Calculations on cubic Cs2SiH6 [Fm-3m] (+2% uniaxial strain along [001]) with M08-SO yield a calculated smallest valence-to-conduction band gap at the same k-point of 5.427 eV.

With hybrid DFT (HSE06), we obtain for CsICl6 [R-3] (-3% biaxial strain in the (0001) plane) a calculated smallest valence-to-conduction band gap at the same k-point of 3.390 eV, a median of the optical transition energies of 5.862 eV, a strain energy per atom of 2.795 meV atom⁻¹ and an average in-plane stress (σxx + σyy)/2 (tensile > 0) of -0.385 GPa.

Calculations on Fe3Co2Ni7 [C2] (+1% biaxial strain in the (001) plane) with hybrid DFT (HSE06) yield a N(E) within ~0.4 eV of EF of 0.205 states/eV per atom, a spin polarization near EF of 7.01 % and a maximum spin magnetic moment on a single atom of 3.382 μ_B.

With r2SCAN+D3(BJ), we obtain for HfWS3Se [R3m] a ρ_calc of 7.270 g/cm^3, an average distance from each atom to its closest neighbor of 2.498 Å, a cell length a of 3.377 Å, a c-axis length of 37.30 Å and a mean Hf-site bond distance (CN = 6) of 2.517 Å.

Calculations on tetragonal intermetallic FeRhPt [I4mm] with MS-B86bl (remark: not the ground state) yield a net magnetic moment μ of 1.15 μB/atom.

Calculations on orthorhombic Ti3Ru4Ge4 (titanium ruthenium germanide) [Immm] (on the lattice of Hf3Ru4Ge4) with DFT (r2SCAN) yield a N(E) within ~0.4 eV of EF of 0.768 states/eV per atom.

With PET-OMat-S (machine-learned potential), we obtain for orthorhombic ordered PbGe0.75Sn0.25 [Cmm2] (+2% biaxial strain in the (100) plane) (remark: doubtful: it relaxed to a cell whose proportions differ from the given one's by over 8%) a volume per atom of 35.2 Å^3/atom.

With DFT (PBEsol), we obtain for tetragonal AgCo2SbTe4 [I-42m] (remark: doubtful: two programs disagree under PBEsol) a heat of formation of 0.13 eV per atom.